P63/mmc NiSb(10-10) on P-3m1 Mg3Nb6O11(11-20)
functional: r2SCAN+rVV10 with HSE06 band edges
remark: this method failed a lab check: a barrier's change between two metals on one substrate
Schottky barrier height for electrons: 0.590 eV
Schottky barrier height for holes: 0.591 eV